Simulation summary

## diamond-cubic germanium (Fd-3m, cubic), substitutional Sb (SbGe), in the q = +1 charge state
PBEsol results
remark: the host's gap nearly or wholly closes in this functional
longitudinal force constant ΦL(Sb–Ge) for the 4 Ge atoms nearest to Sb: 6.1 eV/Å²